Calculated properties

Crystal & Space group & Case & Theory & Remark & Heat of solution from its element [eV] \\
\hline
Zr3Se & No. 62 & isolated Cu solute atom & r²SCAN & it replaces Se; with a chemical potential of -3.17 eV for the replaced atom & -0.21 \\